First-principles data

compound; symmetry; case; method; result
thallium indium sulfide-II; -; +4.5% shear strain between [0001] and [11-20]; PBEsol; "strain energy per atom 3.983 meV/atom; shear stress 1.229 GPa"
LaRu3Si2; P6/mmm; -1.6% biaxial strain in the (0001) plane; MACE-MPA-0 (machine-learned potential); "strain energy per atom 4.005 meV/atom; mean in-plane stress σ∥ (positive = tensile) -2.309 GPa"
SiGe; P3m1, trigonal; +2% biaxial strain in the (10-10) plane, other dimensions held; GFN1-xTB (tight binding); "strain energy per atom 9.883 meV/atom; mean in-plane stress σ∥ (positive = tensile) 3.239 GPa"
SiO2; P6222; -1.2% biaxial strain in the (10-10) plane; r²SCAN; "strain energy per atom 3.003 meV/atom; mean in-plane stress σ∥ (positive = tensile) -2.692 GPa"
Sr₄Cd₄Pb₃Te₃; Cm, monoclinic; -3% biaxial strain in the (001) plane; PET-OMAD-S (machine-learned potential); "strain energy per atom 7.631 meV/atom; mean in-plane stress σ∥ (positive = tensile) -1.349 GPa"
BaHgPb; C2/m; +4.5% biaxial strain in the (001) plane, other dimensions held; PBEsol; "strain energy per atom 29.72 meV/atom; mean in-plane stress σ∥ (positive = tensile) 3.050 GPa"
Ti₃VB₄; Pm, monoclinic; +2% biaxial strain in the (001) plane; PET-MAD-S 1.6 (machine-learned potential); "strain energy per atom 10.05 meV/atom; mean in-plane stress σ∥ (positive = tensile) 7.812 GPa"
BST 50/50; Amm2, orthorhombic; -0.75% uniaxial strain along [001]; PET-MAD-S 1.6 (machine-learned potential); "strain energy per atom 0.250 meV/atom; axial stress under uniaxial loading (tensile positive) -0.931 GPa"
In₂GaAlSb₄; Pm, monoclinic; +1.6% biaxial strain in the (100) plane; PBEsol; "strain energy per atom 3.090 meV/atom; mean in-plane stress σ∥ (positive = tensile) 0.948 GPa"
Sn₃Ge₂Si; Cm, monoclinic; -1.2% uniaxial strain along [100]; GFN1-xTB (tight binding); "strain energy per atom 0.930 meV/atom; axial stress under uniaxial loading (tensile positive) -0.850 GPa"
Ag₂ZnC₄N₄S₄; C2/c, monoclinic; +1.5% uniaxial strain along [100]; PBEsol; "strain energy per atom 0.365 meV/atom; axial stress under uniaxial loading (tensile positive) 0.429 GPa"
GaAl2InO6; R3; +2.25% shear strain between [1-100] and [0001]; PET-OMat-S (machine-learned potential); "strain energy per atom 1.313 meV/atom; shear stress 1.846 GPa"
B2 ruthenium monosilicide; -; +1.2% shear strain between [001] and [110]; r²SCAN; "strain energy per atom 0.278 meV/atom; shear stress 0.715 GPa"
Cd₃Br₄Cl₂; P1̄, triclinic; -1.2% biaxial strain in the (100) plane; LDA; "strain energy per atom 1.593 meV/atom; mean in-plane stress σ∥ (positive = tensile) -0.819 GPa"
BiSbSe₂Te; R3m, rhombohedral; -1.2% biaxial strain in the (0001) plane; PBE+D3(BJ); "strain energy per atom 2.078 meV/atom; mean in-plane stress σ∥ (positive = tensile) -0.971 GPa"
HfZrN; Pm, monoclinic; -1.5% biaxial strain in the (001) plane; PET-OMat-S (machine-learned potential); "strain energy per atom 3.706 meV/atom; mean in-plane stress σ∥ (positive = tensile) -2.332 GPa"